Simulation summary

According to PBE0-D3(BJ)//ωB97X-D3(BJ), the gas-phase dissociative ionization e⁻ + IrCp(CNMe) → IrCp⁺ + CNMe + 2 e⁻ (CNMe: methyl isocyanide) (remark: not checked against measurements; a ground state's spin is unsure) has a thermochemical threshold Eth(0 K) of 9.54 eV. According to optB88-vdW//rev-vdW-DF2, the reaction CCHCHCHCHC* → CCHCHCCHC* + H* on Ru(10-11) (remark: the same calculation in rev-vdW-DF2 missed its lab check) has an activation energy (Ea) relative to the adsorbed reactant state of 0.28 eV. According to r²SCAN, an H atom (neighbours Ga at 1.61 Å (which has 3 O), Ga at 1.77 Å (5 O); nearest O at 2.33 and 2.56 Å) at an O vacancy holding one H (charge +1; as H on metal; the missing O was bonded to 3 Ga; nearest metals Ga at 1.7 Å, Ga at 1.9 Å, Ga at 2.1 Å, Ga at 3.3 Å and Ga at 3.4 Å) in amorphous form of Ga2O3 (remark: such values missed their lab check, which had only other elements; a learned potential made the glass) has a ²H C_Q of 0.083 MHz and a quadrupolar asymmetry of 0.42. According to HSE, near-interface Si dangling bond (back bonds: 2 N, 1 O) in Si2N2O on Si(001) (distance from interface 1 into the amorphous Si2N2O: 3.5 Å) (remark: one site in one model; one charge is only metastable; this method missed its lab check) has a vertical transition level relative to the Si valence band maximum, q = -1 → 0 of 0.17 eV, a reorganisation energy released in charge state 0 after vertical charge transition from -1 of 1.18 eV and a configuration-coordinate difference ΔQ between the 0 and -1 charge states of 2.0 amu^½ Å. According to PBE0-D3(BJ), gaseous CuI has a molecular dipole of 4.34 D, a HOMO level of -6.88 eV, a computed HOMO–LUMO separation of 3.96 eV, a ZPE of 1.6 kJ mol⁻¹ and a S°(298 K) of 256 J/(mol K). According to r2SCAN+rVV10//rev-vdW-DF2, Al(CH3)2Cl adsorbed on the Al-terminated (001) face of θ-CuAl2 after chlorine preadsorption to 8.2 atoms per nm² (periodic surface cell of 1.46 square nanometres) (remark: the same calculation in rev-vdW-DF2 missed its lab check on clean surfaces; the surface itself rearranges) has a surface binding energy of the adsorbate, Eb (negative if bound) of -0.42 eV. At the r2SCAN+rVV10 level, a free-standing (112) slab of tetragonal (P42/nmc) HfO2 with 8 cation layers (orientation given for a 3.6 × 3.6 × 5.2 Å bulk cell, top and bottom each with 2 × (O exchanged for 2 F) per 36 Å²) (remark: not checked against measurements; it may have no barrier to the lower form; only metastable) shows a cation sublattice layer spacing L7–L8 (L1 at the face with the higher vacuum level E_vac) of 1.709 Å. According to PBE0-D3(BJ)//ωB97X-D3(BJ), the gas-phase ion-pair formation e⁻ + IrMeCl3 → IrMeCl2⁺ + Cl⁻ + e⁻ (remark: not checked against measurements; a ground state's spin is unsure) has a thermochemical threshold Eth(0 K) of 8.11 eV. According to r2SCAN with semicore states, a Zn atom (bonded to 4 O at 1.90 to 2.06 Å) in amorphous In-Zn oxide (In:Zn = 1:3) (defect-free, quenched sample 1) (remark: such values missed their lab check; a learned potential made the glass) has a C_Q(⁶⁷Zn) of 27.3 MHz. According to r2SCAN+rVV10//rev-vdW-DF2, the reaction dmbd* → CH3C(CH)C(CH2)CH3* + H* on Ru/Si-terminated CsCl-type RuSi(110) (dmbd: 2,3-dimethylbutadiene) (remark: not checked against measurements) has a reaction energy at infinite separation of the adsorbed species of 0.42 eV. According to r2SCAN+rVV10, the etch step (*Si)2(*SiH)SiH + H(g) → (*Si)2SiH2 + *SiH• (H• breaking the Si-Si dimer bond; biaxially strained by -2%) on H-terminated Si(100)-(2×1) (one H per dimer atom) (lateral cell size: 1.14 nm²) (remark: its k-points omit Γ, so the gap may be too wide) has an E_HOMO − E_vac of the slab before reaction of -5.05 eV and a slab LUMO energy vs. vacuum before the reaction step of -3.39 eV. At the r2SCAN+rVV10 level, the etch step *MoO + *O → MoO2(g) (the Mo is an adatom, and takes O from the terrace) on Mo(110) at a terrace loading of 3.6 O/nm² (in-plane supercell area: 1.12 nm2) (remark: not checked against measurements; the open-shell product is less sure) shows an overall activation barrier including product desorption (maximum energy increase from any state to a subsequent one) of 6.60 eV. According to r²SCAN, an In atom (neighbours O at 2.05, 2.10, 2.12, 2.15 and 2.25 Å; nearest metal Ga at 3.02 Å; 2.12 Å from the defect) at an O vacancy (charge +2; the missing O was bonded to 1 In, 1 Ga and 2 Zn; nearest metals Ga at 1.9 Å, In at 2.1 Å, Zn at 2.5 Å, Zn at 2.5 Å and In at 3.7 Å) in amorphous InGaZnO4 (cooled at 3 K/ps) (remark: not checked against measurements; a learned potential made the glass; without the cell's charged background, about 0.2 eV higher per unit of positive charge; with the core hole its sign may differ) has a ΔEB(In 1s, initial state) with respect to the pristine-film In average of 0.26 eV and a change in the atom's initial-state In 1s binding energy on introducing the defect of 0.66 eV. According to PBEsol on r2SCAN+rVV10 geometries, a free-standing (110) slab of tetragonal (P42/nmc) ZrO2 with 2 cation layers (pristine surface, fixed symmetry, indexed using lattice parameters 3.6, 3.6 and 5.2 Å) (remark: not checked against measurements; keeps its phase only while its symmetry is held) has a surface energy (mean of both faces) of 2.6 J/m^2, a total energy relative to the bulk m-phase (P21/c) of 2184.5 meV per cation and a magnitude of the vacuum-level offset between the two faces of 0.00 eV. At the rev-vdW-DF2 on r2SCAN+rVV10 geometries level, 1T-SnS2 monolayer, free-standing, with adjacent upper-face and lower-face S vacancies at minimum separation and one Y atom (remark: not checked against measurements) shows a trans-sheet penetration energy barrier measured from the deepest adsorption or binding site of 2.62 eV. According to HISS + transition-state theory with a kT/h prefactor, oxygen vacancy near the a-HfO2/a-InGaZnO4 interface (0.1 Å into the amorphous InGaZnO4 from interface 2, total charge +1, reaction: H in the O vacancy → the vacancy + H on a nearby anion) (remark: one path at one site in one model; not checked against measurements) has a decadic logarithm of the forward rate constant in 1/s, corrected for zero-point energy, at 125 °C of -4.5 and a decadic logarithm of the forward rate constant in 1/s, corrected for zero-point energy, at 400 °C of 2.8.